With DFT-PBEsol, we obtain for orthorhombic Fe2CoPt2Ir3 (Pmm2) a longest Fe–neighbour distance in the first coordination sphere of 2.738 angstrom.

With DFT-PBEsol, we obtain for NaLiFe2F6 (Amm2) (+1% uniaxial strain along [001]) a longest Fe–neighbour distance in the first coordination sphere of 2.075 angstrom and a ⟨ε⊥⟩ of -0.327 %.

Calculations on orthorhombic MnFe2Co4Ni5 (Pmmm) (+1.2% strain applied along the [001] axis) with DFT-PBEsol yield a longest Fe–neighbour distance in the first coordination sphere of 2.472 angstrom and a ⟨ε⊥⟩ of -0.411 %.

With DFT-PBEsol, we obtain for FeNiB (Fmmm) (+3% uniaxial strain along [001]) a longest Fe–neighbour distance in the first coordination sphere of 2.720 angstrom and a ⟨ε⊥⟩ of -1.020 %.